Calculated properties

tetragonal Te4Zr5 (0 0 1) [I4/m], thickness t = 7.6 Å
functional: r²SCAN
work function: 3.64 eV

tetragonal LaPd2Zr (1 1 0) [P4/mmm], thickness t = 4.7 Å
functional: GGA-PBEsol
specific surface energy: 1.11 J/m^2

tetragonal Pd2Sb2Sr (1 0 0) [P4/nmm], thickness t = 11.6 Å
functional: MS-B86bl
remark: doubtful: it includes the strain energy of another functional's geometry
specific surface energy: 0.69 J/m^2

orthorhombic AsLiO4Rb2 [Cmc21]
functional: GGA-PBEsol
theoretical largest gap near E_F: 3.794 eV
theoretical electronic gap between occupied and empty levels: 3.794 eV

cubic AgAlHfPd (1 1 0) [F-43m], thickness t = 9.1 Å
functional: rev-vdW-DF2
mean density of states in a window of roughly ±0.2 eV centred on E_F: 0.602 states/eV per atom

monoclinic BaSe3Si [C2/m]
functional: HSE
theoretical largest gap near E_F: 3.065 eV
theoretical electronic gap between occupied and empty levels: 3.065 eV

monoclinic Br2Cs2I4Ta [C2/m], point defect Rb_Cs, 1 in every 8 substituted
functional: WC
remark: doubtful: it includes the strain energy of another functional's geometry
substitution energy: 0.34 eV

orthorhombic MgPdSr [Pnma]
functional: GGA-PBEsol
remark: without LO-TO splitting
top zone-centre optical mode: 228 cm^-1

two-layer pseudowollastonite (CaSiO3) [C2/c], Hf substituting for Ca (site 2 of 2), 1 in 6
functional: GGA-PBEsol
net magnetic moment of the simulation cell (spin only): 1.938 μ_B

orthorhombic AgBiNi3Pd3 [Amm2]
functional: GGA-PBEsol
mean density of states in a window of roughly ±0.4 eV centred on E_F: 1.140 states/eV per atom
degree of spin polarisation around E_F: -22.25 %
modulus of rigidity (Hill average): 45.36 GPa
polycrystalline Young's modulus (Hill): 124.8 GPa
maximum phonon frequency at Γ (simulation cell): 229.4 cm^-1
highest spin moment of any atom: 0.265 μ_B

cubic AlCr2Fe [F-43m]
functional: GGA-PBEsol
remark: doubtful
K_0: 212 GPa

hexagonal InMgN2Ti4 [P-6m2], point defect O_N, 1 in every 8 substituted
functional: r²SCAN+SOC
mean density of states in a window of roughly ±0.4 eV centred on E_F: 0.549 states/eV per atom